compound, symmetry, case, method, remark, result
Ir8 O15 Si1, #146, dopants on nearby sites, SG4, -, D(E) averaged from about 0.4 eV below to about 0.4 eV above E_F 0.581 states/eV per atom
S1 Se1 Sr6 Te4, #12, -, BEEF-vdW, doubtful: it includes the strain energy of another functional's geometry, ΔH_f -1.9 eV/atom
B1 Ir4 Mg2 Sc2, #139, "Cd substitutional on Mg, 1 of 8 replaced", r2SCAN, -, cell length a 6.018 angstrom; lattice constant c 7.573 angstrom; mean dopant–nearest-neighbour distance 2.262 angstrom; relative variation of the volume per atom 0.497 %
Ga1 Hf2 Zn2 (1 0 0), #127, 9.6 Å thick, SevenNet-l3i5 (machine-learned potential), -, E_surf 1.3 J/m2
B2 Ir1 La1 Ru1, #119, -, PBEsol+DMFT, -, max. long-lived d moment (PM state) 0.033 μ_B; largest instantaneous d-shell moment m_inst 1.481 μ_B
tetragonal scheelite BiVO4, -, "Zr substitutional on Bi, 1 of 4 replaced", rSCAN, -, total magnetization of the cell 1 μ_B; largest atomic spin magnetic moment 0.863 μ_B
Cu1 O4 Ru1, -, "film with its surfaces parallel to the (010) planes, thickness ≈ 9 Å, indexed as {100} in the underlying tetragonal cell", PBEsol, -, electron work function 6.3 eV
full-Heusler MnCo2Al, -, "Mg substitutional on Mn, 1 of 8 replaced", MACE-MPA-0 (machine-learned potential), -, substitutional energy 0.8 eV
ordered CaPd2Ge1.5Si0.5, #115, -, r2SCAN, -, cell length a 4.230 angstrom; lattice constant c 10.29 angstrom
ScPdAuZn, F-43m, "neutral Pd-on-Zn antisite, 32-atom cell", v2-sregTM, -, D(E) averaged from about 0.4 eV below to about 0.4 eV above E_F 0.491 states/eV per atom
Ca1 Ni1 Si3, #107, "neutral vacant Ca site, supercell size: 25 atoms, reference: pure elements", PET-OMat-S (machine-learned potential), -, E_f 2.8 eV
Ga1 N8 Sc6 Y1, #25, "neutral Y antisite on the Sc site (site 5 of 6), supercell size: 32 atoms, reference: pure elements", WC, doubtful: it includes the strain energy of another functional's geometry, E_f 1.1 eV
Al2 Co3 Nb4 Ni3, #6, -, r2SCAN, -, Debye temperature derived from elastic moduli 489.5 K
Ba1 O8 Ta5, #83, "neutral N in an interstitial position, 28-atom supercell", r2SCAN, -, D(E) averaged from about 0.4 eV below to about 0.4 eV above E_F 0.219 states/eV per atom
HfPdCu, I4mm, "(110) surface, 14.3 Å film", r2SCAN, doubtful, D(E) averaged from about 0.2 eV below to about 0.2 eV above E_F 0.423 states/eV per atom
Bi1 Sc1 Se4 Tl2, #10, -, r2SCAN, -, cell length a 7.185 angstrom; lattice parameter b 4.110 angstrom; lattice constant c 8.009 angstrom